Computed values

Within r2SCAN meta-GGA, GdRh4B4 in P4_2/nmc, No. 137 is found to have a mass per unit volume of 9.65 g/cm3, an energy relative to competing phases of 25 meV atom⁻¹, an E_coh per atom of 6.21 eV/atom and an electronic DOS g(E_F) of 0.47 per eV per atom. Within r2SCAN meta-GGA, Al2SiTe in I-42d, No. 122 is found to have a lattice thermal conductivity κ_a at 300 K from r2SCAN BTE calculations of 16.35 W/m·K, a r2SCAN lattice thermal conductivity κ_L in the b direction at 300 K from the phonon Boltzmann equation of 16.35 W/m·K, a lattice thermal conductivity along the c axis at 300 K (BTE, r2SCAN) of 14.78 W/m·K, a phonon mean free path at 50% cumulative lattice thermal conductivity at 300 K (BTE, r2SCAN) of 188.4 nm, an isotropic average of the lattice thermal conductivity tensor at 300 K without isotopic disorder (phonon Boltzmann equation, r2SCAN meta-GGA) of 16.64 W/m·K and a r2SCAN BTE 4ph share of heat-carrying phonon scattering at T = 300 K of 7.6 %. ZnSc4N3 in P6_3/mmc, No. 194 was studied in r2SCAN meta-GGA, where its ΔH_f equals -1.7 eV/atom. Within r2SCAN meta-GGA, Zr2Ta2C3 in R-3m, No. 166 is found to have an elastic shear modulus of 169 GPa and a modulus of elasticity of 412 GPa. LiBe4P3 in Cmcm, No. 63 was studied in HSE06 hybrid DFT, where its calculated smallest direct gap equals 2.13 eV, its mass per unit volume equals 2.14 g/cm3 and its energy relative to competing phases equals -8 meV atom⁻¹. CaSiO3-walstromite was studied in Boltzmann equation in r2SCAN, where its coherence fraction κ_C/(κ_P + κ_C) at 300 K from r2SCAN BTE calculations equals 17.04 %, its ratio of the largest to the smallest principal lattice thermal conductivity at 300 K calculated with r2SCAN equals 1.57, its κ_lat along the lowest-conductivity axis (T = 300 K, r²SCAN) equals 2.31 W/m·K, its mean fractional phonon linewidth ⟨Γ/ω⟩ at T = 300 K from r²SCAN equals 2.0 % and its κ_l,avg (300 K, phonon BTE, r2SCAN) equals 2.91 W/m·K. In the lab, CaSiO3 (P-1) shows a thermal conductivity of 4.03 W/(m K) (wollastonite, polycrystal, 298 K, average over crystal orientations). Within r2SCAN meta-GGA, Ti2V2C3 in R-3m, No. 166 is found to have a calculated band-gap energy of 0.0 eV. kesterite Ag2ZnSiSe4 was studied in HSE06 hybrid DFT, where its calculated smallest direct gap equals 1.98 eV and its calculated band-gap energy (incl. SOC) equals 1.92 eV. Within Ziman's formula (on r2SCAN's electron-phonon coupling, with PBEsol's spin-orbit correction), Hf2SiAs3 in P-4m2, No. 115 is found to have a (1/ρ)(dρ/dT) of the phonon-limited resistivity at 300 K in r2SCAN with any SOC correction of 0.367 % per K. CaLaCu4 in Imm2, No. 44 was studied in r2SCAN meta-GGA, where its ΔH_f equals -0.1 eV/atom. Within Boltzmann equation in the hybrid HSE06, with Mn's mass set to 24.3, MgMnGe2O6 in C2/c, No. 15 (temperature: 300, mass of: Mn, mass: 24.3) (remark: without scattering by spins) is found to have an average lattice thermal conductivity at 300 K from the Boltzmann transport equation (HSE06, mass of one element changed) of 7.02 W/m·K, a largest principal value of the HSE06 BTE lattice thermal conductivity tensor at 300 K after mass substitution on one element of 10.16 W/m·K, a smallest eigenvalue of κ_lat (HSE06, phonon BTE, T = 300 K, one element's mass altered) of 5.31 W/m·K, a ratio of maximum to minimum directional lattice thermal conductivity at 300 K from the Boltzmann transport equation with HSE06 and a modified atomic mass for one element of 1.91, a HSE06-BTE mean phonon thermal conductivity κ_ph at 300 K with no isotope disorder and the mass of one element substituted of 7.10 W/m·K and a lattice thermal conductivity along the a axis at 300 K from the Boltzmann transport equation using HSE06, with the mass of one element altered of 5.97 W/m·K. Within r2SCAN meta-GGA, a (115) slab of NbWMo in Fmm2, No. 42 is found to have a surface energy of 3.2 J/m2. La4S3 in Cmmm, No. 65 was studied in phonons alone in r2SCAN, at 300 K, where its conduction-electron mean free path at 300 K calculated with r2SCAN plus any correction for spin-orbit interaction equals 5.9 nm and its electron-phonon resistivity ρ_e-ph at T = 300 K equals 49.77 uOhm cm. Within HSE06 hybrid DFT, In(SeO3)(OH) in P-1, No. 2 is found to have a calculated smallest direct gap of 5.13 eV, a calculated band-gap energy (incl. SOC) of 5.12 eV, a mass per unit volume of 4.63 g/cm3 and an energy relative to competing phases of -1 meV atom⁻¹. Within r2SCAN meta-GGA, a (20-21) slab of YCdPb in P-62m, No. 189 is found to have a surface energy of 0.6 J/m2. A (100) slab of AcIr2In2 in P4/nmm, No. 129 was studied in r2SCAN+rVV10, where its surface energy equals 1.4 J/m2. Within r2SCAN, for the best-conducting or the mean polarisation, NaSc2S3 in P63/mmc is found to have a threshold energy for interband transitions to give ε″ = 1 (most conductive or averaged polarisation) of 1.07 eV. In2TeO6 in P321 was studied in HSE06 hybrid DFT, where its calculated band-gap energy equals 3.2 eV. BaCr2O4 in Pmmn, No. 59 was studied in HSE06 hybrid DFT, where its thermal-conductivity-weighted median phonon mean free path at 300 K from HSE06 BTE calculations equals 24.8 nm and its Γ_4ph/Γ_total of heat-carrying modes (300 K, BTE, HSE06) equals 3.3 %. Ce2CoSi2 in C2/m, No. 12 was studied in r2SCAN meta-GGA (remark: the magnetic order is undecided), where its net magnetization equals 0.2 Bohr magnetons per atom. Mg2ZnS3 in Cc, No. 9 was studied in r2SCAN+rVV10, where its bulk modulus B equals 67 GPa. ZnAl2Se2S2 in C2, No. 5 was studied in HSE06 hybrid DFT, where its net magnetization equals 0.0 Bohr magnetons per atom. Sr4TeSe3 in R3m, No. 160 was studied in DD-r2SCANH with spin-orbit coupling, where its calculated band-gap energy equals 3.8 eV. In4SeS3 in Pmn2_1, No. 31 was studied in r2SCAN+rVV10, where its average volume per atom equals 30 Å³ per atom.